{"compound": "monoclinic Ga1 In1 O1", "space_group": "P21/c, No. 14", "method": "DFT-r2SCAN", "formation energy [eV per atom]": -1.17}
{"compound": "orthorhombic Ru3 Ta2", "space_group": "Pnma, No. 62", "method": "revTPSS", "formation energy [eV per atom]": -0.35}
{"compound": "rhombohedral Cu2 O3 Ru1", "space_group": "R-3m, No. 166", "method": "DFT-r2SCAN", "formation energy [eV per atom]": -0.64}
{"compound": "rhombohedral Al2 C3 N6", "space_group": "R-3c, No. 167", "method": "DFT-r2SCAN", "formation energy [eV per atom]": -0.53}
{"compound": "tetragonal Au1 O2 Ru1", "space_group": "P-421m, No. 113", "method": "DFT-r2SCAN", "formation energy [eV per atom]": -0.82}
{"compound": "LaPd6Si3", "space_group": "Pmma", "method": "DFT-r2SCAN", "formation energy [eV per atom]": -0.69}
{"compound": "SrCoMnN2", "space_group": "R3", "method": "DFT-r2SCAN", "formation energy [eV per atom]": -0.61}
{"compound": "tetragonal Cu1 Ir1 Mn2 Sb2", "space_group": "I-42d, No. 122", "method": "DFT-r2SCAN", "formation energy [eV per atom]": -0.28}